DFT results

At the PBEsol level, the (11-20) surface of WC-type NbN (P-6m2) (5.9 Å film) shows a work function φ of 4.09 eV. In experiments on NbN (phase not stated), the work function is 3.92 eV.
According to HSE06, NbTaAs4(010) surface (#8) (6.7 Å film) (remark: doubtful) has a work function φ of 4.75 eV.
At the PBEsol level, GeSiC2(11-20) surface (#160) (7.9 Å film) shows a work function φ of 4.70 eV.
According to revPBE, a (11-20) film of Si3C (about 8 Å thick, with Sn for the outermost Si) has a work function φ of 3.87 eV.
At the WC level, ZnMg2(110) surface (#15) (8.6 Å film) shows a work function φ of 3.55 eV.
At the LDA level, Au2Pd(001) surface (#139) (5.9 Å film) shows a work function φ of 5.58 eV.
At the r2SCAN+rVV10 level, Sn8AuPd(010) surface (#21) (17.3 Å film) shows a work function φ of 4.14 eV.
At the PBEsol level, TiSi(010) surface (#65) (10.3 Å film) shows a work function φ of 3.74 eV.
At the r2SCAN level, the (110) surface of Hf6C5 (C2/m) (14.1 Å film) shows a work function φ of 2.93 eV.
According to PBEsol, TlNa(001) surface (#227) (3.7 Å film) has a work function φ of 2.84 eV.
At the r2SCAN level, MnCoFe2(110) surface (#123) (3.9 Å film) shows a work function φ of 4.96 eV.
According to r2SCAN, a slab model of the (010) surface of CoFe2 (about 8 Å thick ({110} on the underlying cubic axes)) has a work function φ of 4.97 eV.
At the LDA level, PdPtSi2(100) surface (#31) (7.1 Å film) shows a work function φ of 5.03 eV.
At the r2SCAN level, a (010) film of FeSb2 (about 13 Å thick) (remark: doubtful) shows a work function φ of 4.78 eV.
According to PBE, the (11-20) surface of Sn3SiGeC3 (R3m) (3.6 Å film) has a work function φ of 4.29 eV.
At the LDA level, CuZrSiAs(100) surface (#129) (3.6 Å film) shows a work function φ of 4.95 eV.
At the PBE level, Pt4MoV(100) surface (#12) (12.6 Å film) shows a work function φ of 5.36 eV.
At the r2SCAN level, a slab model of the (111) surface of Au (about 12 Å thick, with Ni for the outermost Au) shows a work function φ of 4.86 eV.
At the LDA level, Mo6Ti(110) surface (#12) (8.6 Å film) shows a work function φ of 4.56 eV.
According to PBE, the (10-10) surface of ZrTiN2 (R-3m) (3.6 Å film) has a work function φ of 2.13 eV.
At the WC level, the (110) surface of B2 AuZn (Pm-3m) (11.2 Å film) shows a work function φ of 4.95 eV.
At the PBE level, the (010) surface of HfZrTiN3 (Imm2) (6.7 Å film) shows a work function φ of 2.22 eV.
According to PBE, Sn substituting for Sb (Sn_Sb) (site 2 of 2) in a sheet of Bi2Sb2SeSTe4 (1 in 4) (remark: doubtful) has a work function φ of 5.57 eV.
According to PBE, NbTaN2(11-20) surface (#187) (6.0 Å film) has a work function φ of 3.90 eV.